Calculated properties

Ge3S2I2 (space group C2/m), sheet, 2 layers
functional: rVV10
electron affinity: 4.2 eV

NaHF2 (space group No. 58), (001) slab, film thickness 6.9 Å
functional: DFT (LDA)
electron affinity: 2.0 eV

Rb5Au3O2 (space group No. 55), (100) slab, film thickness 11.0 Å
functional: AM05
electron affinity: 1.7 eV

K2LiScCl6 (space group No. 87), (100) slab, film thickness 13.8 Å
functional: DFT-r2SCAN
electron affinity: 3.6 eV

RhNbO4 (space group No. 13), (001) slab, film thickness 10.2 Å
functional: DFT-HSE06
electron affinity: 5.0 eV

SrS3 (space group No. 41), (010) slab, film thickness 16.1 Å
functional: HISS
electron affinity: 3.2 eV

CoAs2O6 (space group No. 162), (11-20) slab, film thickness 4.8 Å
functional: DFT-HSE06
remark: not the ground state
electron affinity: 5.1 eV

CdHgS2 (space group No. 115), (100) slab, film thickness 14.5 Å
functional: HISS
electron affinity: 4.6 eV

CaTi2WO8 (space group No. 12), (100) slab, film thickness 3.5 Å
functional: optB86b-vdW
electron affinity: 4.8 eV

YSiTe3 (space group P-31m), sheet, 2 layers
functional: r2SCAN+D3(BJ)
electron affinity: 4.7 eV

TiMoVO6 (space group No. 102), (100) slab, film thickness 9.4 Å
functional: DFT (LDA)
electron affinity: 5.8 eV

Ga2Ti2O7 (space group No. 14), (010) slab, film thickness 9.8 Å
functional: GAM
electron affinity: 4.7 eV

ZrI2, nanosheet
functional: DFT-PBEsol
electron affinity: 3.7 eV

KAg2SbSe4 (space group No. 121), (100) slab, film thickness 7.0 Å
functional: DFT-r2SCAN
electron affinity: 4.0 eV

Ruddlesden-Popper Ba2SnO4 (space group No. 139), (100) slab, film thickness 10.4 Å
functional: DFT-PBEsol
electron affinity: 2.3 eV

Mg2SeI2, Te-on-Se substitution (Te_Se) in a sheet, 1/9 substitution
functional: DFT-HSE06
electron affinity: 3.3 eV

CaOBr (space group No. 12), nanosheet, number of layers: 2
functional: DFT-r2SCAN
electron affinity: 4.2 eV

NaAsS2 (space group No. 15), (100) slab, film thickness 13.2 Å
functional: DFT-PBEsol
electron affinity: 3.8 eV

YZnPS, Se substituting for S in a sheet, 1 in 8
functional: DFT-PBEsol
electron affinity: 5.2 eV

Zn3SeTe2 (space group P63mc), (10-10) surface, 10.9 Å film
functional: HSE12
electron affinity: 3.4 eV

YHBrI (space group No. 186), nanosheet, number of layers: 4
functional: r2SCAN+D3(BJ)
remark: doubtful
electron affinity: 2.6 eV

MgCd2Hg2S5 (space group I-4m2), (100) surface, 8.3 Å film
functional: DFT-PBEsol
electron affinity: 4.5 eV

La2FePdO6 (space group No. 148), (11-20) slab, film thickness 5.6 Å
functional: DFT-PBEsol
remark: not the ground state
electron affinity: 4.8 eV

BeZnTe2 (space group Pna21), (010) surface, 16.5 Å film
functional: DFT-HSE06
electron affinity: 2.9 eV

Cd3SnSe4 (space group No. 121), (100) slab, film thickness 15.6 Å
functional: AM05
electron affinity: 4.9 eV

K2NaNbSe4 (space group No. 121), (100) slab, film thickness 8.0 Å
functional: DFT (LDA)
remark: doubtful: the cells may differ in a second way, such as a distortion that only some of them made, so their differences needn't come from the stated change
electron affinity: 4.2 eV

Al2PAs, (110) thin film, approximately 8 Å thick
functional: DFT-PBEsol
electron affinity: 4.4 eV

SrNiH6 (space group No. 166), (11-20) slab, film thickness 4.7 Å
functional: HSEsol+SOC
electron affinity: 2.6 eV

Sr2Ca2Bi2S (space group No. 139), (100) slab, film thickness 10.3 Å
functional: HSE12
electron affinity: 2.3 eV

InAlS2 (space group No. 140), (100) slab, film thickness 3.9 Å
functional: DFT-r2SCAN
electron affinity: 5.1 eV

ZrSn2Se6 (space group R-3), sheet, 1 layer
functional: DFT-r2SCAN
electron affinity: 5.8 eV

Sr2PtH6 (space group No. 64), (110) slab, film thickness 7.7 Å
functional: DFT-HSE06
electron affinity: 1.6 eV